When triclinic C10H12N2O7 in P1 is calculated with r²SCAN+rVV10, the elastic stiffness constant C24 is 2.6 GPa, the elastic stiffness constant C25 is -1.4 GPa, the elastic stiffness constant C26 is -9.3 GPa, the elastic stiffness constant C34 is -3.3 GPa, the elastic stiffness constant C35 is -20.6 GPa and the elastic stiffness constant C36 is 1.9 GPa.
When hexagonal Ba2PtAuAs2 in P-6m2 is calculated with r²SCAN+rVV10, the number of electrons in occupied 4s states per As atom is 1.8, the arsenic 4s band centre (filled states only, Fermi level at zero) is -10.68 eV, the number of electrons in occupied 4p states per As atom is 4.3 and the arsenic 4p band centre (filled states only, Fermi level at zero) is -2.62 eV.
When orthorhombic CsPbPO4 in Pnma is calculated with DFT-r2SCAN, the B_0 is 28 GPa.
We ran DFT-HSE06 on monoclinic Ba2LaNpO6 in P2_1/c and found that its calculated E_g^dir is 3.15 eV.